4H-SiC, substitutional silver impurity at the silicon site, Si(h) site, total magnetization 2 μ_B (q = +1) and 3 μ_B (q = 0); HISS (remark: such values missed their lab check); FWHM at 0 K of the luminescence from electron capture by a centre of charge +1: 0.32 eV
Si(nPr)(OMe)3 adsorbed on α-cristobalite SiO2(101) with 2.4 OSiMe3 and 2.4 OH per nm², undissociated, 0.61 molecules/nm²; r²SCAN+rVV10 (remark: distant slab atoms move, so it may depend on the cell's size; one of several forms of this termination); net QTAIM charge of the adsorbate: 0.02 e; vacuum energy level shift on adsorption: -0.27 eV
Si2ON2 (space group Cmc21), Pb on Si's site; DD-RSH-CAM; shortest Pb–O separation, defect charge +4: 2.11 Å; lead displacement from the lattice site in the +4 charge state: 2.69 Å; shortest Pb–O separation, defect charge +1: 1.95 Å; lead displacement from the lattice site in the +1 charge state: 0.39 Å; shortest Pb–O separation, defect charge 0: 1.96 Å; lead displacement from the lattice site in the 0 charge state: 0.18 Å
wurtzite-structure Al0.75Sc0.25N with 16.7% of its cation sites occupied by Ga, (0001) film, +2% biaxial strain, Al28Sc12Ga8N48 SQS cell, homogeneous polarization switching via the h-BN-like structure; GGA-PBEsol; half the switched polarization along c: 105.9 μC/cm2
gaseous CHF2⁻, singlet, anion of: difluoromethyl radical; ωB97X-D3(BJ); Hirshfeld charge of the carbon atom: -0.39 e; Hirshfeld charge of the hydrogen atom: -0.06 e; charge on each fluorine atom by Hirshfeld partitioning: -0.28 e
bare Ge(100) with asymmetric dimers in a p(2×2) arrangement, reaction SiMe3(NMe2) → SiMe3* + NMe2* (dissociative adsorption), 1.28 nm² simulation cell; r²SCAN+rVV10; r(Si-Ge), bond formed, in the product geometry: 2.39 Å; r(N-Ge), bond formed, in the product geometry: 1.87 Å
polar orthorhombic (Pca21) ZrO2 with Nb on 12.5% of the cation sites and compensating vacancies on 3.12% of the cation sites, stress-free, one quasi-random Zr27Nb4O64 cell, uniform polarization reversal with the polar and spacer layers swapping roles; r²SCAN+rVV10; transition-state cell volume normalised by the number of cation sites: 33.89 Å^3; theoretical VBM–CBM gap (at the transition state): 3.57 eV
reconstructed fluorinated wurtzite ZnO(10-10) surface bearing F, after replacement of 3.0 O atoms per nm² with 2 F each, removal of one surface atom as ZnF2(g), in-plane supercell area: 1.34 nm2; r²SCAN+rVV10 (remark: not checked against measurements; a rebuilt layer, which a real surface needn't reach; an upper bound); ΔE_rem (minimum over sites found, any ligands supplied by the surface): 3.32 eV
lone chromium atom on a free-standing one-layer 1H-WSe2 membrane with one vacant Se column (two Se atoms missing); RPBE on r²SCAN+rVV10 geometries (remark: the same calculation in r2SCAN+rVV10 missed its lab check; the top is a crossing of two electronic states); ETS (through-sheet penetration, free atom = 0): 0.29 eV; energy of the penetration transition state referenced to the adatom on the pristine sheet: 0.69 eV
an Al dangling bond (backed by three N) near the interface of Si3N4 on the polar faces of Al0.25Ga0.75N, 0.7 Å into the Al0.25Ga0.75N from interface 1, the metal face, (0001), of Al0.25Ga0.75N against Si3N4, total charge 0, reaction: Al-H + H′2 → Al-H′ + HH′; r2SCAN meta-GGA (remark: one path at one site in one model; more than one step, with one saddle converged; not checked against measurements); transition-state energy relative to the isolated neutral passivated site and gas-phase H2: 1.74 eV
Si(100) 2×1 with both atoms of every dimer bearing one H, etch step (*O)2(*SiH)SiH + F2(g) → (*O)2SiHF + *SiHF (F2 breaking the Si-Si dimer bond; O inserted in two of its back bonds), in-plane supercell area: 1.18 nm2; ωB97M-V//r²SCAN+rVV10 (remark: not checked against measurements); reaction energy from the separated reactants to the product: -8.83 eV; reaction energy relative to the separated reactants, at the most favorable site found: -8.90 eV
gaseous HfBr(NMe2), name: bromo(dimethylamido)hafnium; B2GP-PLYP-D3(BJ)//ωB97X-D3(BJ) (remark: not checked against measurements); vertical photodetachment energy of the anion: 0.84 eV
gaseous VF5, name: vanadium pentafluoride; ωB97M-V//ωB97X-D3(BJ); ΔE_relax (cation, neutral geometry → cation geometry): -1.94 eV; anion relaxation energy (E_relaxed − E_neutral geometry): -0.56 eV
gas-phase dissociative ionization e⁻ + IrCp(CO)(NMe3) → IrCp(CO) + NMe3⁺ + 2 e⁻; ωB97M-V//ωB97X-D3(BJ) (remark: not checked against measurements; a ground state's spin is unsure); thermochemical reaction threshold ΔE(0 K): 9.47 eV
HfO2 on SiO2/Si(001), O vacancy (charge 0; 2.2 Å into the amorphous SiO2 from the Si/SiO2 interface at the channel's lower face; nearest its centre are Si at 1.3 Å, Si at 1.3 Å and O at 2.1 Å) in a stack; PBEsol on HSE06 geometries (remark: atoms' shifts narrowly missed their lab check; one small model of the interface); mean defect-induced chemical shift of the silicon 2p binding energy (initial state, 2 atoms at 1.3 Å from the defect centre): -0.22 eV; initial-state O 1s binding energy shift due to the defect, for a single atom 2.1 Å from the defect centre: 0.09 eV; defect-induced O 1s core-level binding energy shift (initial-state approximation, single atom at 2.4 Å from the defect centre, lower-valued of 2 groups there): -0.04 eV; defect-induced ΔEB(O 1s) (initial state, one atom 2.4 Å from the defect center, higher of 2 distinct values there): 0.05 eV; mean defect-induced chemical shift of the oxygen 1s binding energy (initial state, 2 atoms at 2.5 Å from the defect centre): 0.00 eV; initial-state O 1s binding energy shift due to the defect, for a single atom 2.7 Å from the defect centre: -0.05 eV
amorphous Si3N4, surface groups: 4.3 NH2/nm² + 4.3 NH/nm², HfI4 adsorbed on a full inhibitor layer of acetylacetone (enol) (bound by Hacac + NH2* → C5H7O2* + NH3; 3.4 per nm²), less one molecule per cell,, 1.16 nm² periodic slab model; transition-state theory on optB88-vdW//r²SCAN+rVV10 (remark: not checked against measurements; one patch of a glass that a learned potential made; the slab has a lower form; with estimated vibrations); Arrhenius activation energy of molecular desorption at 250 °C: 1.62 eV; log10 k_des (k_des in s⁻¹) for desorption of the intact molecule at 150 °C: -1.1; log10 k_des (k_des in s⁻¹) for desorption of the intact molecule at 250 °C: 2.6; log10 k_des (k_des in s⁻¹) for desorption of the intact molecule at 350 °C: 5.1
amorphous indium gallium zinc oxide with an atomic ratio of In:Ga:Zn = 10:1:1, O atom (bonded to 4 In; 2.69 Å from the defect) at interstitial H (charge -1; as H on metal; nearest metals In at 1.8 Å, In at 2.7 Å, In at 2.7 Å, In at 3.1 Å and In at 3.1 Å); r2SCAN meta-GGA (remark: not checked against measurements; a learned potential made the glass; usually not the lowest form at this charge; without the cell's charged background, about 0.2 eV higher per unit of positive charge; with the core hole its sign may differ); initial-state ΔBE(O 1s) vs. the O mean in the defect-free film: 0.25 eV; ΔEB(O 1s, initial state) with respect to the same site in the defect-free cell: -0.01 eV
the gas-phase protolysis WH2Cp2 + HCl → WH2CpCl + CpH; transition-state theory with Eckart tunneling on ωB97M-V//ωB97X-D3(BJ) (remark: this method missed its lab check on rates; a far lower saddle may exist); base-10 logarithm of the limiting high-pressure rate constant k∞ in cm³ molecule⁻¹ s⁻¹ at 100 °C: -29.2; base-10 logarithm of the limiting high-pressure rate constant k∞ in cm³ molecule⁻¹ s⁻¹ at 200 °C: -25.8; base-10 logarithm of the limiting high-pressure rate constant k∞ in cm³ molecule⁻¹ s⁻¹ at 300 °C: -23.6; base-10 logarithm of the limiting high-pressure rate constant k∞ in cm³ molecule⁻¹ s⁻¹ at 400 °C: -22.0
clean TiN (100) facet, full inhibitor layer of HCOOH (bound by HCOOH → CHO2* + ½ H2), grafting density 5.6 molecules/nm², 1.78 nm² simulation cell; rev-vdW-DF2//r²SCAN+rVV10 (remark: r2SCAN+rVV10 missed its lab check on layers' densities and losses; its electronic state is in doubt); average reaction energy per molecule: -2.19 eV; ΔEr of re-attaching the weakest-held molecule: -2.08 eV
dissociative electron attachment to gas-phase NH2Br yielding H⁻ and NHBr; PBE0-D3(BJ)//ωB97X-D3(BJ) (remark: not checked against measurements); thermochemical reaction threshold ΔE(0 K): 3.22 eV
amorphous indium gallium zinc oxide with an atomic ratio of In:Ga:Zn = 1:1:4, H atom (neighbours Zn at 1.63 Å (which has 3 O), Ga at 1.83 Å (4 O); nearest O at 2.42 and 2.43 Å) at an O vacancy holding one H (charge 0; as H on metal; the missing O was bonded to 2 Ga and 2 Zn; nearest metals Zn at 1.4 Å, Ga at 1.9 Å, Ga at 2.3 Å, Zn at 2.6 Å and Zn at 3.0 Å); HSE06 on r²SCAN geometries (remark: a learned potential made the glass; this form is never the stable one in HSE06); atomic s spin population ρs in the PAW sphere: 0.030 electrons
elementary step Hf(NH2)Br* → Hf(NH)Br* + H* at the Hf/N-terminated (100) surface of HfN; optB88-vdW//rev-vdW-DF2 (remark: this method puts whole depositions too far uphill; the program warned about an electronic state); reaction energy relative to isolated adsorbed species, without coadsorbate interactions: -0.45 eV
dissociation of adsorbed CCCC into 2 adsorbed C2 on the Si-terminated CoSi2(111) surface; r²SCAN+rVV10//rev-vdW-DF2 (remark: not checked against measurements; the surface itself rearranges); reaction energy relative to isolated adsorbed species, without coadsorbate interactions: 0.26 eV
reaction Ir(acac)3* → Ir(CH3C(O)CC(CH3)O)(acac)2* + H* on Ir(111) precovered with 11.2 Al per nm², 1.61 nm² cell, acac: acetylacetonate; optB88-vdW//rev-vdW-DF2 (remark: the same calculation in rev-vdW-DF2 missed its lab check on clean surfaces' barriers; the surface itself rearranges; the layer rearranges into a higher form than its reference, and a lower one may exist; the search may have missed a lower arrangement of the layer); transition-state energy relative to the gas-phase reactant: -2.52 eV; transition-state destabilisation relative to the clean surface, both energies referenced to the gas (positive = less stable): -0.87 eV
C2H6 adsorbed on the (110) facet of Al3Ti with Al as the terminating layer; r²SCAN+rVV10//rev-vdW-DF2 (remark: the same calculation in rev-vdW-DF2 missed its lab check); adsorption energy E_ads (negative = bound): -0.20 eV; formation energy (reference species: CH4(g), H2(g)): 0.60 eV
gas-phase reaction ZrCl4(AsH3) → ZrCl4 + AsH3; PBE0-D3(BJ); Zr-L bond length in the reactant (L = leaving ligand, bound through As): 2.996 Å; total Wiberg-Mayer bond index to the leaving ligand: 0.31; relaxed force constant (1/compliance constant) of the scissile bond: 36 N/m; net charge on the dissociating ligand in the undissociated reactant from Bader analysis: 0.09 e; electronic dissociation energy to unrelaxed fragments: 61 kJ mol⁻¹
gaseous Cr(CO)6, name: hexacarbonylchromium; ωB97M-V without VV10//ωB97X-D3(BJ) (remark: not checked against measurements); mean static electronic polarisability: 18.4 Å^3
amorphous indium gallium zinc oxide with an atomic ratio of In:Ga:Zn = 1:1:2, O atom (bonded to 2 In and 1 Zn; 3.59 Å from the defect) at interstitial H (charge +1; as a hydroxyl; nearest metals Zn at 2.3 Å, In at 2.6 Å, In at 2.8 Å, Ga at 2.8 Å and Zn at 3.3 Å); r2SCAN meta-GGA (remark: such values missed their lab check; a learned potential made the glass); ¹⁷O quadrupolar coupling constant C_Q: 5.80 MHz; asymmetry ηQ of the quadrupole coupling tensor: 0.13
the aqueous conversion of [Mn(C2H4NO2)(H2O)4]⁺ (octahedral, sextet, ligand bound by 1 amine N and 1 carboxyl O) to [Mn(C2H4NO2)(H2O)3]⁺ (trigonal bipyramidal, sextet, ligand bound by 1 amine N and 1 carboxyl O), balanced by liquid water; ligand, in any protonation state: glycinate; r²SCAN-D4/SMD//B3LYP-D4 with no outer waters (remark: not checked against measurements); standard Gibbs energy change at 25 °C: 12.3 kJ mol⁻¹
La2CCl (space group R-3m, rhombohedral), r2SCAN-optimized geometry; LAK + Boltzmann transport with a constant mean free path (remark: the same calculation in r2SCAN missed its lab check; so anisotropic that a polycrystal's value can lie far from the mean); apparent charge-carrier density from the modulus of the mean Hall constant at 295 K: 1.78 ×10²² cm⁻³; μH/λ at 295 K (mean free path λ in nm): 1.62 cm2/V·s
amorphous In-Ga-Zn oxide (In:Ga:Zn = 1:3:6), O atom (bonded to 4 Zn; 3.83 Å from the defect) at an O vacancy (charge +2; the missing O was bonded to 1 Ga and 2 Zn; nearest metals Zn at 1.9 Å, Ga at 2.4 Å, Zn at 2.5 Å, Ga at 2.8 Å and Zn at 3.6 Å); r2SCAN meta-GGA (remark: such values missed their lab check; a learned potential made the glass; the sign means little, as η is near 1); ¹⁷O quadrupolar coupling constant C_Q: -2.38 MHz; asymmetry ηQ of the quadrupole coupling tensor: 0.97
ZnInGaO4 (space group R3m, rhombohedral), substitutional vanadium impurity at the gallium site, ordered approximant, net defect charge +2 e; HSE06 hybrid DFT (remark: its small supercell probably lowers the symmetry); V-O bond length (3 nearest O atoms): 1.76 Å; V–O stretching force constant for the 3 nearest O neighbors: 17.1 eV/Å²; V–O distance (4th nearest O atom): 1.87 Å; spring constant along the line from vanadium to the 4th closest oxygen atom: 4.6 eV/Å²; V–O distance (5th nearest O atom): 1.93 Å; spring constant along the line from vanadium to the 5th closest oxygen atom: 2.4 eV/Å²